First-principles data

HfZrTe2Se2, two-dimensional crystal, -0.8% biaxial strain in its plane by DFT-PBE (remark: doubtful) => E_vac − EF 4.86 eV
monoclinic Ta2W3C2N3 [Pm, No. 6] by SevenNet-l3i5 (machine-learned potential) => shear modulus (VRH average) 134.1 GPa, VRH Young's modulus 357.0 GPa, Poisson's ratio (Voigt–Reuss–Hill average) 0.331, speed of sound (longitudinal, polycrystalline) 5.902 km s⁻¹, transverse sound velocity vt of the polycrystalline aggregate 2.967 km s⁻¹, θD from elastic constants 449.9 K
monoclinic Ga2PAs [C2/m, No. 12] by DFT-PBEsol => unit-cell parameter a 13.19 Å, cell length b 3.914 Å, cell parameter along the c axis 6.786 Å, theoretical density 4.721 g/cc, mean nearest-neighbour distance 2.354 Å, angle between the a and c axes of the conventional cell 99.85 degrees
Ga4TeSe2S [P3m1] by PBE+D3(BJ) => electron effective mass m* 0.12 m_e
SnSb2S2Te2, two-dimensional crystal, +1% biaxial strain in its plane by revPBE => energy relative to the unstrained structure 1.074 meV/atom, mean in-plane 2D stress (positive = tensile) 0.866 N/m
3R-WS2 [R3m] by PBE+D3(BJ) => electron effective mass m* 0.53 m_e
rhombohedral TiW2B6 [R-3m, No. 166] by DFT-PBE => E_form -0.46 eV per atom
monoclinic ScIn3Ga2As6 [Cm, No. 8] by DFT (LDA) (remark: doubtful: it includes the strain energy of another functional's geometry) => E_form -0.31 eV per atom
trigonal CoCd5O6 [P3m1, No. 156] by DFT-PBE => net magnetic moment μ 0.26 μ_B/atom
defect chalcopyrite ZnGa2S4 [I-4] by DFT-PBEsol => electron effective mass m* 0.22 m_e
rutile vanadium dioxide [P4_2/mnm, No. 136], +2.4% biaxial strain in the (110) plane, other dimensions held by DFT-PBEsol => net magnetic moment μ 0.33 μ_B/atom
orthorhombic H2Mg2SiO5 [Imm2, No. 44], +2% biaxial strain in the (001) plane by HSE06@PBE => calculated electronic band gap 6.15 eV
monoclinic Ge3C [P2/m, No. 10], -1.2% biaxial strain in the (001) plane by DFT (LDA) => electronic density of states near the Fermi level (within about 0.2 eV) 0.148 states/eV per atom
rhombohedral CdInAlO4 [R3m, No. 160], -1% uniaxial strain along [0001] by PBE+D3 => calculated electronic band gap 0.94 eV
tetragonal Ba2RuNbO6 [P4/mmm, No. 123], +3% biaxial strain in the (001) plane, other dimensions held by DFT-PBE => electronic density of states near the Fermi level (within about 0.2 eV) 0.280 states/eV per atom, spin polarization ratio near the Fermi energy -44.68 %, largest atomic spin magnetic moment 1.075 Bohr magnetons, energy relative to the unstrained structure 26.35 meV/atom, average in-plane stress (tensile positive) 9.810 GPa
BiSb3Se4Te2 [Pm], +0.8% biaxial strain in the (001) plane by PBE+D3 => energy relative to the unstrained structure 0.852 meV/atom, average in-plane stress (tensile positive) 0.575 GPa